We ran r2SCAN+rVV10 on the reaction S-S + NH3 → S-NH2 + H-S of one molecule with one S-S bond in glassy GeS2 (at one 2.06 Å bond picked as typical, with the attacked S bonded to 2 S, and the leaving S to 1 S and 1 Ge at an angle of 96° to the bond) (remark: barely checked against measurements; a learned potential made the glass; probably about 0.2 eV too low, to judge by coupled cluster on molecules) and found that its energy of the transition state with respect to the separated reactants (free molecule and glass) is 1.29 eV and its activation energy Ea from the lowest-energy pre-reaction state at the bond is 1.75 eV.

When the reaction Si-N + HCl → Si-Cl + H-N of one molecule with one Si-N bond in glassy Si2N2O (at one 1.73 Å bond picked for a low transition state, with the attacked Si bonded to 1 O and 3 N, and the leaving N to 3 Si at angles of 93° and 156° to the bond) is calculated with PBE0-D3(BJ) on r2SCAN+rVV10 geometries (remark: barely checked against measurements; a learned potential made the glass; probably about 0.2 eV too low, to judge by coupled cluster on molecules; the attacked bond doesn't fully break; a higher saddle may lie on the way), the energy of the transition state with respect to the separated reactants (free molecule and glass) is 0.81 eV and the activation energy Ea from the lowest-energy pre-reaction state at the bond is 0.62 eV.